| formula | symmetry | case | theory | K0 [GPa] | measured |
|---|---|---|---|---|---|
| ordered Mg0.5Hg0.5O | R-3m | - | r²SCAN+U | 107 | - |
| zinc blende BeS | F-43m | - | r²SCAN | 97 | bulk modulus 105 GPa |
| dehydroxylated pyrophyllite (Al2Si4O11) | - | - | r²SCAN+rVV10 | 57 | - |
| Pd3Se | Cmcm | - | r²SCAN | 112 | - |
| Hf5TiC6 | C2/m | - | r²SCAN | 245 | - |
| Ba2H3I | P-3m1 | - | r²SCAN | 29 | - |
| WLu6O12 | R-3 | - | r²SCAN | 165 | - |
| YCo2B6 | Immm | - | r²SCAN | 241 | - |
| GaZnAsS | R3m | - | r²SCAN | 74 | - |
| Zr9S2 | I41/amd | - | r²SCAN | 111 | - |
| alpha-VO(SO4) | P4/n | - | r²SCAN+U+rVV10 | 62 | - |
| SrBe3O4 | P-62c | - | r²SCAN | 148 | - |
| Rh3YB2 | P6/mmm | non-spin-polarized | r²SCAN | 225 | - |
| GaVTiN | P63mc | - | r²SCAN | 167 | - |
| MnCuTeO6 | Pc | - | r²SCAN | 197 | - |
| ZnCo2Si | Fm-3m | - | r²SCAN | 214 | - |